Calculated properties

Compound & Space group & System & Method & Remark & Theoretical band gap [eV] & experiment \\
\hline
carbon & No. 227 & +1% isotropic strain within the (111) plane & GW (G0W0 from PBE) & - & 5.49 & unstrained C (diamond, Fd-3m): band gap 5.33 eV (indirect) \\
rock-salt PbTe & Fm-3m & - & GGA-PBEsol & - & 0.72 & band gap 0.32 eV (direct) \\
NbTa₄TiC₆ & No. 8 & under uniaxial strain of -3% in the [010] direction & GGA-PBE & - & 0.00 & - \\
SnAuAg₂ & No. 25 & - & RPBE & - & 0.00 & - \\
ordered GeS₀.₅Te₀.₅ & No. 160 & - & GGA-PBE & - & 0.59 & - \\
AlB2-type yttrium diboride & - & -2% isotropic strain within the (0001) plane & GGA-PBE & - & 0.00 & unstrained YB2 (P6/mmm): band gap 0 eV (metallic, no gap) \\
vanadium diselenide & No. 164 & - & HSE06 & not the ground state & 0.00 & - \\
ordered In₀.₅Ga₀.₅S & No. 187 & at a pressure of 2 GPa & PBE+D3(BJ) & - & 1.06 & - \\
cubic spinel germanium nitride & - & - & PBE0@PBE & - & 3.83 & - \\
ordered WS₁.₅Se₀.₅ & No. 156 & - & GW (G0W0 from PBE) & - & 1.21 & - \\
ZrCaO₂Se & No. 123 & - & GW (G0W0 from LDA) & - & 3.15 & - \\
In2AsP & P-4m2 & +2% uniaxial strain along [001] & WC & - & 0.00 & - \\